{"formula": "C2F6Zn", "sg": "P21/c", "case": "at 2 GPa", "xc": "OFR2", "theoretical energy gap [eV]": 5.8}
{"formula": "Al2W2O7", "sg": "C2/m", "case": "at 5 GPa", "xc": "DFT (r2SCAN)", "theoretical energy gap [eV]": 0.0}
{"formula": "ordered Ge0.5Si4.5C", "sg": "P3m1", "case": "lattice parameters set to SnSi9C2 values", "xc": "r2SCAN+rVV10", "theoretical energy gap [eV]": 0.0}
{"formula": "CsPbInCl6", "sg": "P312", "case": "(0001) plane strained biaxially by +1.5%, remaining dimensions unchanged", "xc": "mBJ", "theoretical energy gap [eV]": 4.9}
{"formula": "ZnCoTe2", "sg": "P-4m2", "xc": "r2SCAN+rVV10", "theoretical energy gap [eV]": 0.7}
{"formula": "NbCuCo", "sg": "P63/mmc", "xc": "AM05", "theoretical energy gap [eV]": 0.0}
{"formula": "NbSe2", "sg": "P63/mmc", "case": "+1.5% uniaxial strain along [1-100]", "lab value": "unstrained NbSe2 (trigonal prismatic polymorph): band gap 0 eV (a metal, no gap)", "xc": "vdW-DF-cx", "theoretical energy gap [eV]": 0.0}
{"formula": "Ga4P3Sb", "sg": "I-42m", "xc": "GLLB-SC", "theoretical energy gap [eV]": 1.6}
{"formula": "SrBi2TiO6", "sg": "R3", "xc": "LDA+U", "theoretical energy gap [eV]": 2.9}
{"formula": "ordered PbS0.5Te0.5", "sg": "R-3m", "case": "ordering with R-3m symmetry, 38% of pairs unlike", "xc": "DFT (r2SCAN)", "theoretical energy gap [eV]": 0.8}
{"formula": "V2MoS2Se4", "sg": "P3m1", "xc": "hybrid DFT (HSE06)", "theoretical energy gap [eV]": 0.8}
{"formula": "Al3In3Se2S4", "sg": "P1", "xc": "GW (G0W0@r2SCAN)", "theoretical energy gap [eV]": 0.8}
{"formula": "Ru2CuAl6", "sg": "C2/c", "case": "-1.5% uniaxial strain along [010], other dimensions held", "xc": "r2SCAN+D3(BJ)", "theoretical energy gap [eV]": 0.0}
{"formula": "AuCl3", "sg": "P21/c", "case": "-1% uniaxial strain along [100]", "xc": "HSE06+D3", "theoretical energy gap [eV]": 2.6}
{"formula": "L12 MnPt3", "sg": "Pm-3m", "case": "ferromagnetic alignment", "xc": "DFT (r2SCAN)", "theoretical energy gap [eV]": 0.0}
{"formula": "CsNa2TaSe3S", "sg": "Cm", "xc": "B3LYP", "theoretical energy gap [eV]": 3.3}